Calculated properties

According to PBE+D3(BJ), a freestanding sheet of Bi1 Sc3 Se1 Te5 (#8) (number of layers: 1) has a mean distance to the nearest neighbour of 2.815 Å, a height between the outermost atoms of 7.571 Å, a lattice constant a of 3.929 Å and a lattice constant b of 14.54 Å.
According to PBE0@PBE, the (100) B2 Mg1 O6 Sr2 surface (#12) (film thickness 7.9 Å) has an electron affinity of 0.6 eV.
At the PET-OMAD-S (machine-learned potential) level, neutral V_Al in Al1 B2 Re2 (#65) (25-atom host supercell, chemical potentials taken from the elemental phases) shows a defect formation energy of 1.3 eV.
At the DFT-PBE level, ordered Si0.125Ge0.875 (#146) shows a volume of 21 Å³ per atom.
According to r2SCAN+D3(BJ)-ATM, I1 P1 Zr1 (#156) has a volume of 28 Å³ per atom.
At the DFT (LDA) level, B_N in Mo1 N1 W1 (#109) (25% B-doped) shows a density of states within about 0.4 eV of the Fermi level of 0.483 states/eV per atom.
According to DFT-r2SCAN, Sb_Si (6-fold site) in ordered Ge1.5Si1.5N4 (#44) (1 in every 6 substituted) has a calculated widest gap near the Fermi level of 2.239 eV and a calculated gap between filled and empty levels of 0.000 eV.
According to DFT-PBE, GaAlAsSb (P3m1) has a mean electron mass of 0.15 electron masses.
According to DFT-PBEsol, the (110) Al1 Co1 Ni1 Ti1 surface (#99) (film thickness 4.1 Å) has a calculated band gap of 0.0 eV.
According to DFT-PBE, In4 Mg1 S8 Zn1 (#216) (remark: doubtful) has a hole mass (harmonic mean over directions) of 1.141 m_e.
According to DFT-PBEsol, the (110) Co1 Fe2 Ni1 surface (#123) (film thickness 8.1 Å) has a net moment of 2.0 μB per atom.
Measurements on bulk SiO2 (quartz, P3121) find a band gap of 9.0 eV (approximate). At the PBEsol+D3(BJ) level, the (0001) surface of α-quartz SiO2 (P3221) (9.1 Å film) shows a calculated band gap of 3.8 eV.
At the DFT-PBEsol level, monoclinic AlGaO3 (#12) shows a mean distance from Ga to its 4 nearest neighbours of 1.966 Å and a mean distance from Al to its 4 nearest neighbours of 1.776 Å.
According to DFT (LDA), a film with its surfaces parallel to the (001) planes of Si2 V1 (approx. thickness 10 Å, Nb instead of the outermost V) has a mean distance to the nearest neighbour of 2.472 Å, a height between the outermost atoms of 8.461 Å and a distance from a replaced site to the nearest atom of the rest of the film of 2.519 Å.
According to DFT-PBE, Pt2Si3C3Sn2 (P3m1) has a density of states within about 0.4 eV of the Fermi level of 0.260 states/eV per atom.
According to PET-MAD-S 1.6 (machine-learned potential), Bi1 Sb1 Sn1 Te4 (#12) has an energy of formation of -0.1 eV per atom.
At the r2SCAN+D3(BJ) level, a sheet of BiSbI6 (P312) (2 layers) shows a mean distance to the nearest neighbour of 3.041 Å, a height between the outermost atoms of 10.63 Å and a mean spacing of the layers of 7.043 Å.
At the DFT-r2SCAN level, PbSn2SSe2 (P3m1) shows an energy of formation of -0.5 eV per atom.
According to DFT-r2SCAN, Pt3ZnS4O2 (Amm2) (remark: doubtful: it includes the strain energy of another functional's geometry) has an energy of formation of -0.5 eV per atom.
According to DFT-PBEsol, NaAgRe2O8 (I-4) has a highest zone-centre vibration of the computed cell of 939.6 cm⁻¹, an energy of mixing from AgReO4 and NaReO4 in the I41/a structure of 0.092 meV/atom and a hole mass (harmonic mean over directions) of 4.966 m_e.
According to DFT-HSE06, Si_C in a sheet of C (1 in every 32 substituted) (remark: doubtful) has an electron affinity of 4.1 eV.
According to DFT-PBEsol, a freestanding sheet of S5 Se2 Sn4 Te1 has a mean distance to the nearest neighbour of 2.619 Å, a height between the outermost atoms of 3.433 Å, a lattice constant a of 3.711 Å, a lattice constant b of 12.95 Å, a mean distance from S to its 3 nearest neighbours of 2.580 Å and a mean distance from Te to its 3 nearest neighbours of 2.906 Å.
According to PBE+D3(BJ), neutral V_As (site 2 of 3) in ordered InP0.5As0.5 (#6) (supercell size: 24 atoms) has a calculated gap between filled and empty levels of 0.000 eV.
According to DFT-PBEsol, the (11-20) Na1 Sb1 Te2 surface (#156) (film thickness 10.4 Å) (remark: doubtful: the cells may differ in a second way, such as a distortion that only some of them made, so their differences needn't come from the stated change) has an electron affinity of 4.3 eV.
According to DFT-r2SCAN, In6Ga6AsP2Sb9 (P1) has an energy of mixing from In2Ga2AsSb3 and In2Ga2PSb3 in the Cm structure of 0.226 meV/atom.
At the WC level, neutral V_Nb in a sheet of Nb1 S2 (36-atom cell, S-rich growth conditions) (remark: doubtful: it includes the strain energy of another functional's geometry) shows a defect formation energy of 3.1 eV.
According to DFT-PBE, ordered W0.5Mo0.5N (#58) has a calculated band gap of 0.0 eV.
According to DFT-r2SCAN, the (100) Hf5 N6 Zr1 surface (#12) (film thickness 13.5 Å) has a mean distance to the nearest neighbour of 2.204 Å, a distance between the film's outermost nuclei of 11.54 Å and a shortest distance between two atoms of 2.105 Å.
According to SCAN, a neutral S vacancy in a sheet of GeS (32-atom cell) (remark: doubtful) has an ionization potential of 5.0 eV.
At the PET-OMat-S (machine-learned potential) level, Fe6 Ge3 Li1 Si1 (#160) shows a volume of 13 Å³ per atom.
According to DFT-PBEsol, In_Ge (next to 4 Ge) in ordered Ge0.75Si0.25 (#160) (1 in every 21 substituted) has a substitution energy of 0.8 eV.
According to PBE+D3(BJ), neutral Ta_i in Mo1 S8 Ta1 W2 (#156) (supercell size: 36 atoms) has a density of states within about 0.4 eV of the Fermi level of 0.335 states/eV per atom.